Computed values

Formula; Space group; System; Theory; Remark; Result
beta-diplatinum silicide; -; -; PW91; -; density of states within about 0.2 eV of the Fermi level 0.208 states/eV per atom
GaMo6As; Pm-3; in the Mo6GaSb lattice; DFT-r2SCAN; -; density of states within about 0.2 eV of the Fermi level 0.500 states/eV per atom
PbMgCa2Ge2; P-4m2; -; DFT-r2SCAN; doubtful; density of states within about 0.2 eV of the Fermi level 0.167 states/eV per atom
In3ScB3; R3m; under biaxial strain of +1.5% in the (0001) plane; DFT-PBEsol; -; "density of states within about 0.2 eV of the Fermi level 0.393 states/eV per atom; energy relative to the unstrained cell 2.946 meV/atom; mean in-plane stress, positive in tension 1.640 GPa"
Ge2Zn3As2O2; I4/mmm; -; DFT-PBE; -; density of states within about 0.2 eV of the Fermi level 0.070 states/eV per atom
FeB4; Pnnm; -; DFT-r2SCAN; -; density of states within about 0.2 eV of the Fermi level 0.307 states/eV per atom
PdRhFe2; P4/mmm; -; DFT-PBEsol; not the ground state; "density of states within about 0.2 eV of the Fermi level 1.101 states/eV per atom; mean Fermi velocity 3.077 10⁵ m/s; spin polarisation near the Fermi level -22.38 %; largest spin moment on one atom 2.866 μB"
BiPt6Sb; I4mm; -; DFT-r2SCAN; doubtful; density of states within about 0.2 eV of the Fermi level 0.205 states/eV per atom